Computed values

Formula, System, Method, Remark, Absolute IR intensity A per cell (E-field perpendicular to the surface) [km/mol]
α-cristobalite SiO2(101) slab bearing 4.9 single silanols (≡Si-OH) per square nanometer of surface, "band of the torsion of OH bonded to Si (one mode per cell) at the reacting site after the step O-HfCl(OH)2* + H2O → O-Hf(OH)3* + HCl (earlier: HfCl4 binds at O-H and loses Cl as HCl, then H2O replaces the grafted group's Cl with OH, releasing HCl (twice)), cell area 1.6 nm²", PBEsol, not checked against measurements; the product may have lower forms, 17